When Ir2PtAl3 [P4/mmm] is calculated with PET-OMat-S (machine-learned potential), the G_Hill is 83.54 GPa, the Young's modulus (Voigt–Reuss–Hill average) is 220.9 GPa, the elastic stiffness constant C11 is 346.8 GPa, the elastic stiffness constant C12 is 123.3 GPa, the elastic stiffness constant C13 is 172.4 GPa and the elastic stiffness constant C33 is 244.6 GPa.
When a Ni_Cu center in Cu3Sn [P63/mmc] (1 in every 18 substituted) is calculated with HSE06, the electronic DOS in a window of about ±0.4 eV centered on the Fermi energy is 0.234 states/eV per atom.
We ran PBEsol on Ni5PdSi3 [Amm2] and found that its electronic DOS in a window of about ±0.4 eV centered on the Fermi energy is 0.379 states/eV per atom and its maximum zone-centre phonon frequency ω_max of the modelled cell is 421.9 cm⁻¹.
When a (10-10)-oriented Ca3PdAl3Ge2 surface [P-62m] (film thickness 18.0 Å) is calculated with PBEsol, the electronic DOS in a window of about ±0.2 eV centered on the Fermi energy is 0.511 states/eV per atom.
We ran LDA on LiFeCl4 [I-4] and found that its magnetization M is 0.83 μ_B/atom.
We ran r²SCAN+D3(BJ) on a Pb_Bi center (site 1 of 2) in Bi2InSb3Te9 [P3m1] (1 in every 6 substituted) and found that its substitution energy is 0.04 eV.
We ran HSE06 on Mo2PtC [P-3m1] (remark: doubtful: it includes the strain energy of another functional's geometry) and found that its formation energy is -0.16 eV/atom.
When a S_Se× center (site 3 of 3) in Pt3TeS2Se3 [Cm] (27-atom host supercell, chemical potentials taken from the elemental phases) is calculated with rev-vdW-DF2 (remark: doubtful: it includes the strain energy of another functional's geometry), the defect formation energy is -0.24 eV.
When an Ag_Cu center in Cu2ZnSiS3Se [Cm] (1 in every 8 substituted) is calculated with M06-SX, the calculated largest energy gap near the Fermi level is 2.482 eV and the calculated ε(lowest unoccupied) − ε(highest occupied) is 2.482 eV.
When Pt7Cu [Fm-3m] is calculated with r²SCAN+rVV10, the electronic DOS in a window of about ±0.4 eV centered on the Fermi energy is 1.108 states/eV per atom.
We ran r2SCAN on HfCuZn [P-6m2] and found that its electronic DOS in a window of about ±0.2 eV centered on the Fermi energy is 0.708 states/eV per atom and its ⟨vF⟩ is 4.764 10⁵ m/s.
When B2 LiTl is calculated with r2SCAN, the electronic DOS in a window of about ±0.2 eV centered on the Fermi energy is 0.326 states/eV per atom and the ⟨vF⟩ is 13.75 10⁵ m/s.